First-principles data

With HSE06, we obtain for the (011) surface of Ni3(BO3)2 (Pnnm) (ending in O over NiO, from the bulk band edges) an ionisation energy of 6.94 eV.

With r2SCAN+rVV10, we obtain for the CuP15 (001) surface (P-1) (P-terminated, with 2 P beneath, from the bulk band edges) an ionisation energy of 5.35 eV.

Calculations on the uranyl iodate (011) surface (P21/c) (I-terminated, with O beneath, from the bulk band edges) with HSE06 yield an ionisation energy of 7.90 eV.

With r2SCAN, we obtain for the calcium oxalate (001) surface (Pmna) (CaO-terminated, with 2 O beneath, from the bulk band edges) an ionisation energy of 5.65 eV.

Calculations on the (001) surface of Zn2V2O7 (P-1) (ending in 2 O over Zn, from the bulk band edges) with HSE06 yield an ionisation energy of 8.26 eV.

With r2SCAN+rVV10, we obtain for the (010) surface of CdZn2Se3 (Cc) (ending in CdZnSe over Se, from the bulk band edges) an ionisation energy of 5.95 eV.

Calculations on the β-Sr2VO4 (100) surface (O-terminated, with Sr, SrO, SrO, VO, O, O, VO, SrO, SrO, Sr, O, SrO2, V, O, O, V and SrO beneath, from the bulk band edges) with HSE06 (remark: The ionisation energy lies outside the usual range, so it may be wrong) yield an ionisation energy of 2.69 eV.

With HSE06, we obtain for the (100) surface of La3BO3N2 (Pnma) (ending in O over O and O, from the bulk band edges) an ionisation energy of 4.99 eV.

With r2SCAN, we obtain for the (010) surface of BaZr2F10 (C2/c) (ending in 2 F over BaF2, from the bulk band edges) an ionisation energy of 9.19 eV.

With r2SCAN+U, we obtain for the MgNi4O8 (10-14) surface (R-3m) (terminated by half a plane of Ni, with 2 O beneath, from the bulk band edges) an ionisation energy of 6.80 eV.

Calculations on the Cd2Ge2AsP3 (11-1) surface (C2) (P-terminated, with Ge beneath, from the bulk band edges) with r2SCAN yield an ionisation energy of 5.31 eV.

Calculations on the (100) surface of Ba3GeO5 (P4/ncc) (ending in Ba over O, from the bulk band edges) with HSE06 yield an ionisation energy of 2.73 eV.

With HSE06, we obtain for the LaMnN2 (101) surface (Pmmn) (La-terminated, with MnN beneath, from the bulk band edges) (remark: The ionisation energy lies outside the usual range, so it may be wrong) an ionisation energy of 2.09 eV.

With HSE06, we obtain for the Mg4P6ON12 (211) surface (I-43m) (terminated by half a plane of N, with 2 P beneath, from the bulk band edges) an ionisation energy of 7.73 eV.

Calculations on the (011) surface of AgCoPO4 (P-1) (ending in 2 O over AgCoP, from the bulk band edges) with r2SCAN+U yield an ionisation energy of 6.66 eV.

Calculations on the Sr6Rh5O15 (10-11) surface (R32) (O-terminated, with SrRh beneath, from the bulk band edges) with r2SCAN yield an ionisation energy of 3.72 eV.

Calculations on the Y3RuO7 (011) surface (C2221) (O-terminated, with 2 O beneath, from the bulk band edges) with r2SCAN yield an ionisation energy of 6.06 eV.

With r2SCAN+rVV10, we obtain for the (101) surface of Cu2GaAlTe4 (I-4) (ending in Cu over Te, Cu, Te and Al, from the bulk band edges) an ionisation energy of 4.85 eV.

With r2SCAN+U, we obtain for a (011) slab of Ag2VO(P2O7) (P21/c) (terminated by Ag (out of Ag2O), with half a plane of O, half a plane of O, AgO (out of Ag2O) and O beneath, from the bulk band edges) an ionisation energy of 6.06 eV.

With r2SCAN+rVV10, we obtain for the Ba2Cu2HfSe5 (31-1) surface (C2/m) (Cu-terminated, with Ba beneath, from the bulk band edges) an ionisation energy of 3.77 eV.

Calculations on the (11-1) surface of NiSb2F12 (P-1) (ending in 2 F over 4 F, from the bulk band edges) with HSE06 yield an ionisation energy of 11.07 eV.

With r2SCAN+rVV10, we obtain for the Y6OsI10 (010) surface (P-1) (I-terminated, with I and YI beneath, from the bulk band edges) an ionisation energy of 4.14 eV.

With HSE06, we obtain for the (10-1) surface of Na3YBr6 (P21/c) (ending in Br over Br, Br and Na, from the bulk band edges) an ionisation energy of 8.04 eV.

With HSE06, we obtain for the niobium dioxide (110) surface (I41/a) (O-terminated, with O and Nb beneath, from the bulk band edges) an ionisation energy of 4.97 eV.